Task: estimate the the study of doping limits (r²SCAN+rVV10, against HSE06's band edges) result for RbLuSe₂ in #194.
Answer: lowest Fermi level attainable by p-type doping, referenced to the VBM -0.61 eV and upper limit of the Fermi level under n-type doping, measured down from the CBM -0.71 eV